At the GGA-PBEsol level, Ca2Pd4SiGeAs2 in Amm2 (remark: without LO-TO splitting) shows a maximum zone-center phonon frequency (no LO-TO splitting) of 347 cm-1.